At the PET-OMat-S (machine-learned potential) level, NiAg3 (space group P-6m2) shows a C44 of 27.96 GPa, a Poisson's ratio (Hill) of 0.357, a longitudinal wave speed cL in a polycrystal of 3.893 km/s, an aggregate shear-wave velocity VS of 1.835 km/s and a Debye temperature ΘD from the average sound velocity of 243.9 K.
At the PBEsol level, half-Heusler NbFeBi (space group F-43m) shows an effective mass of electrons of 0.33 mₑ.